{"compound": "SrNiSnN", "space_group": "P4/nmm", "method": "GGA-PBEsol", "lowest optical phonon at the zone centre (negative if imaginary) [cm⁻¹]": 64.09, "resistivity from phonons at 300 K (in the basal plane) [μΩ cm]": 30.96, "resistivity from phonons at 300 K (along c) [μΩ cm]": 97.73, "electron-phonon coupling constant λ": 0.347, "electrons' mean free path at 300 K [nm]": 7.806}
{"compound": "SnSe", "space_group": "I4/mmm", "system": "at 2 GPa", "method": "rVV10", "lowest optical phonon at the zone centre (negative if imaginary) [cm⁻¹]": 35.76}
{"compound": "Co2AlSi", "space_group": "Fm-3m, No. 225", "system": "-0.8% biaxial strain parallel to (110)", "method": "HISS", "lowest optical phonon at the zone centre (negative if imaginary) [cm⁻¹]": 271.5}
{"compound": "AlB2-type TiB2", "space_group": "P6/mmm", "system": "-2.25% uniaxial strain along [11-20]", "method": "optB86b-vdW", "lowest optical phonon at the zone centre (negative if imaginary) [cm⁻¹]": 508.0}
{"compound": "Cu2HgGeS2Se2", "space_group": "C2", "method": "GGA-PBEsol", "lowest optical phonon at the zone centre (negative if imaginary) [cm⁻¹]": 39.62}
{"compound": "ZrRuTe", "space_group": "F-43m, No. 216", "system": "uniaxial strain ε = +1.6% along [111]", "method": "N12", "lowest optical phonon at the zone centre (negative if imaginary) [cm⁻¹]": 181.7}
{"compound": "MoNi2Al", "space_group": "P4/mmm, No. 123", "system": "applied [110]–[001] shear of +1.5%", "method": "r²SCAN", "lowest optical phonon at the zone centre (negative if imaginary) [cm⁻¹]": 159.7}
{"compound": "Zr2NiGe", "space_group": "P2_1/m, No. 11", "method": "r²SCAN", "lowest optical phonon at the zone centre (negative if imaginary) [cm⁻¹]": 93.48}
{"compound": "ScPtAg", "space_group": "I4mm, No. 107", "method": "PET-OMat-S (machine-learned potential)", "lowest optical phonon at the zone centre (negative if imaginary) [cm⁻¹]": 99.13}
{"compound": "Hf8Rh2AgAu", "space_group": "I4/mmm, No. 139", "system": "-3% biaxial strain parallel to (110)", "method": "PET-MAD-S 1.6 (machine-learned potential)", "lowest optical phonon at the zone centre (negative if imaginary) [cm⁻¹]": 45.80}
{"compound": "Heusler MnPd2In", "method": "GGA-PBEsol", "lowest optical phonon at the zone centre (negative if imaginary) [cm⁻¹]": 117.5}
{"compound": "Sr2CdPbTe4", "space_group": "P2/m, No. 10", "method": "PET-OMAD-S (machine-learned potential)", "lowest optical phonon at the zone centre (negative if imaginary) [cm⁻¹]": 31.21}
{"compound": "MoSi2-type Ti2Pd", "space_group": "I4/mmm, No. 139", "method": "GGA-PBEsol", "lowest optical phonon at the zone centre (negative if imaginary) [cm⁻¹]": 157.0, "resistivity from phonons at 300 K (in the basal plane) [μΩ cm]": 13.73, "resistivity from phonons at 300 K (along c) [μΩ cm]": 17.86, "electron-phonon coupling constant λ": 0.283, "electrons' mean free path at 300 K [nm]": 8.054}
{"compound": "Mo2Ru3Ni", "space_group": "P3m1, No. 156", "method": "r²SCAN", "lowest optical phonon at the zone centre (negative if imaginary) [cm⁻¹]": 62.95}
{"compound": "TiMo7", "space_group": "Cmmm, No. 65", "method": "GGA-PBEsol", "lowest optical phonon at the zone centre (negative if imaginary) [cm⁻¹]": 177.7, "electron-phonon coupling constant λ": 0.248, "electrons' mean free path at 300 K [nm]": 17.27}
{"compound": "Rb2Ba2BiSb", "space_group": "P-4m2, No. 115", "method": "HSE", "lowest optical phonon at the zone centre (negative if imaginary) [cm⁻¹]": 25.34}
{"compound": "TiTa2C3", "space_group": "Immm, No. 71", "system": "lattice fixed to that of HfTa2C3", "method": "r²SCAN", "lowest optical phonon at the zone centre (negative if imaginary) [cm⁻¹]": 112.4}
{"compound": "PtSSe", "space_group": "P-3m1, No. 164", "method": "r2SCAN+D3(BJ)", "lowest optical phonon at the zone centre (negative if imaginary) [cm⁻¹]": 32.19}
{"compound": "Cu7Si", "space_group": "Fm-3m, No. 225", "system": "uniaxial strain ε = +1% along [110]", "method": "PET-OMAD-S (machine-learned potential)", "lowest optical phonon at the zone centre (negative if imaginary) [cm⁻¹]": 85.09}
{"compound": "Pd3Ge", "space_group": "Pm-3m", "system": "on the lattice of Pd3Sn", "method": "GGA-PBEsol", "lowest optical phonon at the zone centre (negative if imaginary) [cm⁻¹]": -26.46}
{"compound": "Ti6SeO5", "space_group": "P-62m", "method": "GFN1-xTB (tight binding)", "lowest optical phonon at the zone centre (negative if imaginary) [cm⁻¹]": -92.85}
{"compound": "ordered In2As0.5P0.5Bi", "space_group": "I-4, No. 82", "system": "+1.5% biaxial strain parallel to (001)", "method": "PET-MAD-S 1.6 (machine-learned potential)", "lowest optical phonon at the zone centre (negative if imaginary) [cm⁻¹]": 36.62}
{"compound": "KNaAsH", "space_group": "P3m1, No. 156", "system": "lattice fixed to that of KNaPH", "method": "MACE-MPA-0 (machine-learned potential)", "lowest optical phonon at the zone centre (negative if imaginary) [cm⁻¹]": 70.41}
{"compound": "BN", "space_group": "Fmm2, No. 42", "system": "applied [001]–[010] shear of +5.4%", "method": "rVV10", "lowest optical phonon at the zone centre (negative if imaginary) [cm⁻¹]": 750.3}